Computed values

Within PET-OMAD-S (machine-learned potential), ScMoN3 [Cmcm] (remark: without LO-TO splitting) is found to have a highest phonon wavenumber at q = 0 (without LO–TO splitting) of 916 cm⁻¹.
Within LDA, K2TlCl3 [Immm] is found to have an elastic-constant Debye temperature T_D of 184.0 K.